{"formula": "ordered Sc₀.₁₂₅Al₀.₈₇₅N", "sg": "Cm", "case": "Sb_Al defect, ordered alloy, Wyckoff position 2a, coordinated by 4 N at an average distance of 1.91 Å", "xc": "DFT-r2SCAN", "distance between Sb and its nearest neighbor N in the -2 charge state [angstrom]": 2.20, "off-center displacement of Sb (charge state -2) [angstrom]": 0.42}
{"formula": "Si₂CN₄", "sg": "Aea2", "case": "Sb_Si defect", "xc": "DFT-r2SCAN", "distance between Sb and its nearest neighbor N in the +1 charge state [angstrom]": 1.95, "off-center displacement of Sb (charge state +1) [angstrom]": 0.20, "distance between Sb and its nearest neighbor N in the 0 charge state [angstrom]": 2.02, "off-center displacement of Sb (charge state 0) [angstrom]": 0.52, "distance between Sb and its nearest neighbor N in the -1 charge state [angstrom]": 2.09, "off-center displacement of Sb (charge state -1) [angstrom]": 0.69}
{"formula": "alpha-Si₃N₄", "case": "Sb_Si defect, Wyckoff 6c, CN = 4 (N), d_avg = 1.74 Å", "xc": "DD-RSH-CAM", "remark": "this charge state isn't settled", "distance between Sb and its nearest neighbor N in the -3 charge state [angstrom]": 2.07, "off-center displacement of Sb (charge state -3) [angstrom]": 1.72, "distance between Sb and its nearest neighbor N in the -4 charge state [angstrom]": 2.11, "off-center displacement of Sb (charge state -4) [angstrom]": 0.61, "distance between Sb and its nearest neighbor N in the -5 charge state [angstrom]": 2.19, "off-center displacement of Sb (charge state -5) [angstrom]": 0.60}